Computed values

K at the Σ9 (221)[1-10] symmetric tilt grain boundary in fcc Au (substituting for Au 1.8 Å from the boundary plane, one solute atom per 0.77 nm²) was studied in r2SCAN (remark: this method missed its lab check), where its segregation energy from a substitutional site in bulk Au (negative if bound) equals -0.41 eV.